Ni, (1 1 0) facet, film 3.7 angstroms in thickness by DFT-PBEsol -> magnetic moment 0.75 μB/atom
Hf$_6$NbVN$_8$ in P2/m by DFT-r2SCAN -> magnetic moment 0.07 μB/atom